DFT results

copper zinc oxide (Cu3ZnO4) (Cm) by DFT-r2SCAN -> magnetization M 0.03 μ_B/atom
BaCr2RuO6 (Pnma) by r2SCAN+U (remark: the magnetic order is undecided) -> magnetization M 0.00 μ_B/atom
La4B6O15 (I-43d) by DFT-HSE06 -> magnetization M 0.00 μ_B/atom
Sc2MoN4 (P2/c) by DFT-r2SCAN -> magnetization M 0.00 μ_B/atom
Sr4Sb2O9 (P2_1/c) by DFT-r2SCAN -> magnetization M 0.00 μ_B/atom
IrI2Br2 (P-1) by r2SCAN+rVV10 -> magnetization M 0.00 μ_B/atom
Mn2Al9 intermetallic (C2/m) by DFT-r2SCAN -> magnetization M 0.00 μ_B/atom
NbP2Se7 (C2/m) by r2SCAN+rVV10 -> magnetization M 0.00 μ_B/atom